With PBEsol, we obtain for Na substituting for Gd in hexagonal Gd2O3 (space group P-3m1) (25% Na) a net spin magnetization integrated over the cell of 19 Bohr magnetons and a maximum local spin moment of 6.817 Bohr magnetons.
Calculations on Sb at the Si position in β-K2SO4-type Ba₂SiO₄ (1 of 4 replaced) with r²SCAN yield a net spin magnetization integrated over the cell of 1 Bohr magnetons and a maximum local spin moment of 0.241 Bohr magnetons.
Calculations on P at the S position (site 1 of 4) in trigonal ordered Ga₀.₆₂₅Al₀.₃₇₅Se₀.₅S₀.₅ (space group P3m1, #156) (1 of 12 replaced) with rVV10 (remark: doubtful) yield a net spin magnetization integrated over the cell of 0.124 Bohr magnetons and a maximum local spin moment of 0.028 Bohr magnetons.
Calculations on Fe substituting for Ge in Sr2GeO4 (space group P21/c) (1 in 4) with r²SCAN yield a net spin magnetization integrated over the cell of 3.998 Bohr magnetons and a maximum local spin moment of 3.100 Bohr magnetons.
With PBEsol, we obtain for Sb substituting for W in MnWN2 (space group P63/mmc) (1 in 8) (remark: doubtful) a net spin magnetization integrated over the cell of 18.43 Bohr magnetons.
With r2SCAN+rVV10, we obtain for a neutral Sb antisite on the Co site (7-fold site) in tetragonal Co₅Nb₄Sb₅ (space group I4̄, #82) (cell size N_atoms = 28) (remark: doubtful: the moment doesn't fit the electron count, so bands are partly filled on this k-mesh) a net spin magnetization integrated over the cell of 1.109 Bohr magnetons and a maximum local spin moment of 0.267 Bohr magnetons.
With BEEF-vdW, we obtain for Ag at the Al position in 3R-AlCuO₂ (1 of 16 replaced) a net spin magnetization integrated over the cell of 1.998 Bohr magnetons and a maximum local spin moment of 0.602 Bohr magnetons.
With HSE12, we obtain for Ga at the Sn position in a sheet of SnInTe (1 of 8 replaced) (remark: doubtful) a net spin magnetization integrated over the cell of 0.000 Bohr magnetons and a maximum local spin moment of 0.000 Bohr magnetons.
Calculations on P at the Si position (site 1 of 5) in trigonal Ti₃Si₅C₈ (space group P3m1, #156) (dopant: P, 5%) with r²SCAN (remark: doubtful: the run may have ended in a false, metastable or unconverged electronic or spin state) yield a net spin magnetization integrated over the cell of 0.071 Bohr magnetons.
With PBEsol, we obtain for Gd at the Bi position (6-fold site) in beta-NbBiO₄ (1 of 4 replaced) a net spin magnetization integrated over the cell of 7 Bohr magnetons and a maximum local spin moment of 6.849 Bohr magnetons.
With LDA, we obtain for a neutral missing Nb atom (site 4 of 5) in tetragonal FeWNb₁₄ (space group P4/mmm, #123) (cell size N_atoms = 32) (remark: doubtful) a net spin magnetization integrated over the cell of 1.012 Bohr magnetons.
With r2SCAN+D3(BJ), we obtain for Ta substituting for Hf in Y2HfO5 (space group C2/c) (1 in 4) a net spin magnetization integrated over the cell of 1 Bohr magnetons and a maximum local spin moment of 0.403 Bohr magnetons.
Calculations on Sr at the K position (site 2 of 2) in orthorhombic ordered KLi₂As₀.₅Sb₀.₅ (space group Pmm2, #25) (1 of 8 replaced) with PBEsol (remark: doubtful: the moment doesn't fit the electron count, so bands are partly filled on this k-mesh) yield a net spin magnetization integrated over the cell of 0.704 Bohr magnetons and a maximum local spin moment of 0.070 Bohr magnetons.
Calculations on Mg at the Si position in 3C-SiC (space group F4̄3m, #216) (1 of 27 replaced) with r2SCAN+D3(BJ)-ATM yield a net spin magnetization integrated over the cell of 2 Bohr magnetons and a maximum local spin moment of 0.208 Bohr magnetons.
With r²SCAN, we obtain for Si at the Sb position (10-fold site) in orthorhombic AuKRbSb (space group Amm2, #38) (1 of 8 replaced) a net spin magnetization integrated over the cell of 1 Bohr magnetons and a maximum local spin moment of 0.199 Bohr magnetons.
Calculations on a neutral Cr vacancy in Ca2CrNbO6 (space group P21/c) (40-atom cell) with SOGGA (remark: not the ground state) yield a net spin magnetization integrated over the cell of 6.001 Bohr magnetons and a maximum local spin moment of 1.931 Bohr magnetons.
Calculations on Cr substituting for Pt (next to 5 Se and 1 Te) in Pt2Se3Te (space group C2/m) (1 in 12) with HSE12 yield a net spin magnetization integrated over the cell of 2.822 Bohr magnetons and a maximum local spin moment of 3.167 Bohr magnetons.
With N12, we obtain for Br at the O position (site 1 of 2) in tetragonal MnSr₂AsO₆ (space group I4/m, #87) (1 of 24 replaced) (remark: doubtful: the moment doesn't fit the electron count, so bands are partly filled on this k-mesh) a net spin magnetization integrated over the cell of 16.78 Bohr magnetons and a maximum local spin moment of 3.628 Bohr magnetons.
With PBEsol, we obtain for Nb at the Cr position (8-fold site) in hexagonal Cr₅BSi₃ (space group P6₃/mcm, #193) (1 of 20 replaced) (remark: doubtful) a net spin magnetization integrated over the cell of 6.892 Bohr magnetons.
With r²SCAN, we obtain for Zn at the Al position in cubic AlN (space group F4̄3m, #216) (1 of 27 replaced) a net spin magnetization integrated over the cell of 1 Bohr magnetons and a maximum local spin moment of 0.131 Bohr magnetons.
With TM, we obtain for Sb at the Si position (site 2 of 2) in alpha-SrSiO₃ (space group C2/c, #15) (1 of 6 replaced) a net spin magnetization integrated over the cell of 1 Bohr magnetons and a maximum local spin moment of 0.252 Bohr magnetons.
With LDA, we obtain for Ru at the Ge position in tetragonal GeO₂ (1 of 16 replaced) a net spin magnetization integrated over the cell of 2 Bohr magnetons and a maximum local spin moment of 1.331 Bohr magnetons.
With r2SCAN+D3(BJ)-ATM, we obtain for In at the Hg position in tetragonal HgAg₂SiS₄ (space group I4̄2m, #121) (1 of 4 replaced) (remark: doubtful) a net spin magnetization integrated over the cell of 0.467 Bohr magnetons and a maximum local spin moment of 0.112 Bohr magnetons.
With LDA, we obtain for a neutral I vacancy (next to 6 Sr) in SrCaNI (space group P-6m2) (32-atom cell) (remark: doubtful: the moment doesn't fit the electron count, so bands are partly filled on this k-mesh) a net spin magnetization integrated over the cell of 0.556 Bohr magnetons and a maximum local spin moment of 0.007 Bohr magnetons.